DFT results

## SrPdAgSi2 (I-4m2), (100) surface, 8.7 Å film
r2SCAN+rVV10 results
electronic DOS in a window of about ±0.2 eV centered on the Fermi energy: 0.520 states/eV per atom

## akimotoite (MgSiO3) (R-3)
r2SCAN+D4 results
theoretical width of the largest electronic gap close to E_F: 7.191 eV
theoretical energy separation between the highest filled and lowest empty states: 7.191 eV
observed: MgSiO3 (enstatite, Pbca): band gap 8.8 eV (300 K, normal-incidence specular reflectance)

## Mg2ZnNiO4 (Pm, no. 6)
PBEsol+DMFT results
theoretical band gap E_g: 3.25 eV

## ZrSn2Se6 (P-31m, no. 162), two-dimensional structure, 1L nanosheet
SOGGA results
ionization potential (IP): 6.02 eV

## Sc4PAsBi2 (Imma)
DFT (r2SCAN) results
electronic DOS in a window of about ±0.4 eV centered on the Fermi energy: 0.201 states/eV per atom

## Y8AsP3Te4 (R-3m, no. 166), La-on-Y substitution (next to 1 As, 2 P and 3 Te), 1/16 substitution
PET-OMat-S (machine-learned potential) results
energy of substitution: -0.08 eV

## WMn2Si (Fm-3m, no. 225), Nb-on-W substitution, 1/8 substitution
r2SCAN+SOC results
remark: doubtful: it includes the strain energy of another functional's geometry
energy of substitution: -0.42 eV

## YScIn2N4 (P21/m, no. 11), neutral vacant N site (next to 2 In, 2 Sc and 2 Y), calculated in a cell of 32 atoms
DFT (r2SCAN) results
theoretical width of the largest electronic gap close to E_F: 0.220 eV
theoretical energy separation between the highest filled and lowest empty states: 0.000 eV

## GeS (P21/m), Pb substituting for Ge, 12.5% Pb
LDA (VWN) results
theoretical width of the largest electronic gap close to E_F: 0.515 eV
theoretical energy separation between the highest filled and lowest empty states: 0.515 eV
observed: undoped GeS (orthorhombic, Pnma): band gap 1.65 eV (direct)

## C40 CrSi2 (P6222), Pd substituting for Si, 1 in 18
optB88-vdW results
theoretical width of the largest electronic gap close to E_F: 0.258 eV
theoretical energy separation between the highest filled and lowest empty states: 0.000 eV
observed: undoped CrSi2 (P6222): band gap 0.3 eV (approximate value)

## ordered Ga0.5Al0.5As (Pm, no. 6), neutral As interstitial, calculated in a cell of 48 atoms
GW (G0W0@r2SCAN) results
theoretical width of the largest electronic gap close to E_F: 0.857 eV

## ZrNiSi2(001) surface (Cmcm, no. 63), d_slab = 13.4 Å
MACE-MPA-0 (machine-learned potential) results
surface energy: 1.54 J/m2